At the DFT-r2SCAN level, La3Au4Al4 (Immm, no. 71) shows a shear modulus of 31.4 GPa, a modulus of elasticity in tension of 84.3 GPa, a Poisson's ratio of 0.34, a theoretical density of 8.61 g/cm3, a hydrostatic bulk modulus of 88.2 GPa and a universal elastic anisotropy (AU) of 0.13.